MnCr2TeO8 (space group #65)
functional: r2SCAN+U
avg. Bader charge (Mn): 2.05 e
avg. Bader charge (Cr): 1.94 e
avg. Bader charge (Te): 3.47 e
avg. Bader charge (O): -1.17 e

intermetallic Zr2CoZn (space group #38)
functional: DFT-r2SCAN
avg. Bader charge (Zr): 1.31 e
avg. Bader charge (Co): -1.39 e
avg. Bader charge (Zn): -1.24 e

intermetallic GdAu3Al7 (space group #167)
functional: DFT-r2SCAN
avg. Bader charge (Gd): 1.58 e
avg. Bader charge (Au): -3.64 e
avg. Bader charge (Al): 1.33 e

Zr2TiNi2Pd2As4 (space group #6)
functional: DFT-r2SCAN
avg. Bader charge (Zr): 1.64 e
avg. Bader charge (Ti): 1.47 e
avg. Bader charge (Ni): -0.09 e
avg. Bader charge (Pd): -0.60 e
avg. Bader charge (As): -0.84 e

intermetallic Sc2Zn3In3 (space group #6)
functional: DFT-r2SCAN
avg. Bader charge (Sc): 1.41 e
avg. Bader charge (Zn): -0.41 e
avg. Bader charge (In): -0.53 e

tantalum palladium telluride (TaPd6Te) (space group #123)
functional: DFT-r2SCAN
avg. Bader charge (Ta): 1.66 e
avg. Bader charge (Pd): -0.29 e
avg. Bader charge (Te): 0.07 e

intermetallic Ni2Pd2Pt5 (space group #12)
functional: DFT-r2SCAN
avg. Bader charge (Ni): 0.51 e
avg. Bader charge (Pd): 0.02 e
avg. Bader charge (Pt): -0.21 e

intermetallic Hg2InBi5 (space group #8)
functional: r2SCAN+rVV10
avg. Bader charge (Hg): -0.24 e
avg. Bader charge (In): 0.31 e
avg. Bader charge (Bi): 0.04 e